Calculated properties

Experimentally, Hf3N4 (cubic (c-Hf3N4), I-43d) has a band gap of 1.8 eV. hafnium(IV) nitride (space group Pnma) was studied in HSEsol+SOC, where its computed smallest direct gap equals 1.871 eV.

Ba2PdTe (space group R-3m) was studied in optB86b-vdW, where its computed smallest direct gap equals 0.829 eV.

Cs2AuBi (space group Cmcm) was studied in GW (G₀W₀@PBEsol), where its computed smallest direct gap equals 1.434 eV.

Within HSE12, InSnO3 (space group P-31m) (biaxially strained by -0.8% in the (0001) plane) is found to have a computed smallest direct gap of 2.936 eV and a median optical excitation energy of 8.367 eV.

K2Li2TiSe4 (space group C222) was studied in B3PW91, where its computed smallest direct gap equals 3.180 eV and its median optical excitation energy equals 6.975 eV.

C6H7N3OS (space group P21/c) (4 GPa) was studied in rVV10 (remark: doubtful: the cell isn't fully relaxed), where its computed smallest direct gap equals 2.020 eV.

Mg2Pb2S2TeSe (space group Pm) was studied in HSE06, where its computed smallest direct gap equals 2.283 eV and its median optical excitation energy equals 5.204 eV.

Ga2AlB2N5 (space group R3m) was studied in HSE06, where its computed smallest direct gap equals 4.103 eV.

MgHgCd2Te4 (space group R3m) (keeping the MgHgZn2Te4 lattice) was studied in PBEsol, where its computed smallest direct gap equals 0.611 eV.

ordered Mg0.8Cd0.2Te (space group P3m1) was studied in HSE06, where its computed smallest direct gap equals 2.457 eV.

C6H2B2Cl2O4 (space group P-1) (4 GPa) was studied in r²SCAN+D3(BJ)-ATM, where its computed smallest direct gap equals 3.599 eV.

Within HSE06+D3, C3H12GaN (space group R3m) (at 8 GPa) is found to have a computed smallest direct gap of 6.852 eV.